First-principles data

## MoTi3C3N [R3m], (10-10)-plane biaxial strain: -2.25%
r2SCAN meta-GGA results
a: 3.057 Å
c: 29.24 Å
mass density: 6.211 g/cm3
mean NN distance: 2.111 Å
shortest C nearest-neighbour distance: 2.092 Å
maximum distance from C to its first-shell neighbors: 2.168 Å

## CaZnSi [P63/mmc], -0.75% biaxial strain in the (0001) plane
DFT (PBEsol) results
DOS within ~0.2 eV of EF: 0.264 states/eV per atom
E_strain: 1.298 meV/atom
mean in-plane normal stress in the tension-positive convention: -1.157 GPa

## PbZrHf2O8 [P-42m]
DFT (PBEsol) results
absorption edge at α = 10 μm⁻¹: 2.818 eV
reflectivity R(λ = 589 nm): 19.77 %
real part of the complex refractive index at 589 nm: 2.602
imaginary part of the refractive index at 589 nm: 0.000
real part of the complex refractive index at 193 nm: 2.355
imaginary part of the refractive index at 193 nm: 0.949

## FeCSi [C2/m], spin polarization neglected
r2SCAN meta-GGA results
DOS within ~0.4 eV of EF: 0.537 states/eV per atom
energy difference E − E(FM start): 97.00 meV per Fe atom

## Sn2FeBa3O9 [P-3m1]
sX-LDA results
computed band gap: 0.00 eV

## O2IF [Cc]
r2SCAN+D3(BJ) results
remark: doubtful: two programs disagree under rev-vdW-DF2
computed minimum vertical band gap: 3.503 eV

## scandium(III) telluride (Sc2Te3) [Fddd], under an applied pressure of 2 GPa
HSE06 hybrid DFT results
maximum distance from Sc to its first-shell neighbors: 2.908 Å
volume change: -4.744 %

## AgBGe4N4 [P-43m]
PBEsol+D3(BJ) results
wavenumber of the lowest-lying optical phonon at the Brillouin zone centre (negative if imaginary): -74.44 cm^-1

## PdNi3Te8 [C2/m]
MACE-MPA-0 (machine-learned potential) results
modulus of rigidity (Hill average): 19.78 GPa
modulus of elasticity (Hill average): 51.57 GPa
Poisson's ratio (Voigt–Reuss–Hill average): 0.304
polycrystalline longitudinal sound velocity: 3.056 km s⁻¹
transverse elastic wave velocity in the polycrystal: 1.623 km s⁻¹
Debye temperature (elastic): 187.1 K

## IrMnO4 [P2/m], (100)-plane biaxial strain: -1%
mBEEF results
remark: doubtful
DOS within ~0.2 eV of EF: 0.383 states/eV per atom
spin polarization near the Fermi level: 58.95 %
maximum atom-resolved spin moment: 2.962 μB

## Pd4Mo [I4/m], (001)-plane biaxial strain: +1%
MEAM (force field) results
volume per atom: 14.9 Å³ per atom

## SnCo2Fe [P4/mmm], (001)-plane biaxial strain: +0.8%
DFT (PBEsol) results
a: 4.091 Å
c: 3.089 Å
mass density: 9.394 g/cm3
mean NN distance: 2.563 Å
shortest Fe nearest-neighbour distance: 2.563 Å
maximum distance from Fe to its first-shell neighbors: 3.089 Å